Simulation summary

Mn3Pd7 (C2/m), (100) surface, 20.3 Å film
functional: DFT (PBEsol)
remark: not the ground state
net magnetic moment μ: 1.4 μB/atom

(1 0 1) alpha″-Fe$_8$N surface, 8.3 Å film
functional: r2SCAN meta-GGA
net magnetic moment μ: 2.5 μB/atom

Rh2Ni (Pmmn), (010) surface, 9.2 Å film
functional: HSE03
remark: doubtful
net magnetic moment μ: 1.2 μB/atom

Mn6Ge2P (P-62m), (10-10) surface, 5.5 Å film
functional: HSEsol
net magnetic moment μ: 2.6 μB/atom

Zr$_2$Co$_2$Sn intermetallic, film with its surfaces parallel to the (100) planes, about 11 Å thick (on the ordered crystal's own axes), with Mn for the outermost Co
functional: HSE06 hybrid DFT
net magnetic moment μ: 0.7 μB/atom

CoPdNi$_4$ intermetallic (P3m1)
functional: HSE06 hybrid DFT
net magnetic moment μ: 0.9 μB/atom

FePd6Au5 (Cmmm), (010) surface, 11.9 Å film
functional: HSE06 hybrid DFT
net magnetic moment μ: 0.4 μB/atom

RhCo$_2$NiAl$_4$ intermetallic (R-3m), (10-10)-oriented surface, 5.9 Å film
functional: DFT (PBEsol)
net magnetic moment μ: 0.0 μB/atom

Y$_2$FeAl$_2$Ga$_4$ intermetallic (I4/mmm)
functional: DFT (PBEsol)
net magnetic moment μ: 0.2 μB/atom

NbWCo$_{10}$Pt$_2$Al$_2$ (Imm2)
functional: optPBE-vdW
net magnetic moment μ: 0.5 μB/atom

NaFeH3 (P63/mmc)
functional: DFT (PBEsol)
net magnetic moment μ: 0.3 μB/atom

Co$_5$Cu$_2$ intermetallic (R-3m), (11-20)-oriented surface, 4.9 Å film
functional: r²SCAN+rVV10
net magnetic moment μ: 1.4 μB/atom